## SrYGa4 (I-4m2), (100) surface, 4.2 Å film
DFT-r2SCAN results
workfunction: 3.3 eV

## Mo₃Ta₂S₁₀ (Cm, No. 8), isolated sheet, 2 layers
rev-vdW-DF2 results
workfunction: 6.0 eV

## Ta₃Zr₂Ge₄ (010) (P2₁/c, No. 14), 13.9 Å film
r2SCAN+SOC results
workfunction: 3.6 eV

## Ni₅Co (101) (P4/mmm, No. 123), 11.9 Å film
BLYP results
workfunction: 4.4 eV

## CuIn3 (P21/m), (010) surface, 7.9 Å film
HSEsol results
workfunction: 4.0 eV

## Zn₅Cu₄Ba₂ (001) (C2/m, No. 12), 12.4 Å film
DFT-PBEsol results
workfunction: 3.2 eV

## Ti5MoMn6, (001) film, about 12 Å thick ({110} on the underlying cubic axes), with Nb for the outermost Ti
DFT-r2SCAN results
remark: doubtful
workfunction: 4.5 eV

## GaIr₂Ca₂ (100) (Immm, No. 71), 6.0 Å film
DFT-r2SCAN results
workfunction: 3.7 eV

## NiNbSi₂ (100) (P4/nmm, No. 129), 7.1 Å film
TM results
workfunction: 4.6 eV

## BaMg2PtAu (I4mm), (100) surface, 6.6 Å film
DFT-HSE06 results
remark: doubtful
workfunction: 3.3 eV

## ordered Si₀.₅Sn₀.₅ (001) (Fmmm, No. 69), 21.9 Å film, hydrogen-capped
DFT-r2SCAN results
workfunction: 4.0 eV

## KOsOBr4 (C2/m), sheet, 2 layers
rVV10 results
workfunction: 6.5 eV

## MoV₂Nb₈ (001) (C2/m, No. 12), 10.6 Å film
DFT-PBEsol results
workfunction: 3.9 eV

## CrLaAs₂ (112̄0) (R3̄m, No. 166), 8.0 Å film
DFT-HSE06 results
workfunction: 3.7 eV

## MgHf4InN2 (P-6m2), (11-20) surface, 8.0 Å film
MVS results
workfunction: 3.4 eV

## V2TaNb2C5 (C2/m), (100) surface, 13.3 Å film
DFT-PBEsol results
workfunction: 4.1 eV